Crystal  System  Method  Shortest bond from adsorbate Cl to surface Cu [Å]
Cl₂ on clean Cu(100)  coverage 0.99 per nm², reacted: split into 2 × Cl (on Cu), 1 Cl-Cl bond opened  RPBE  2.54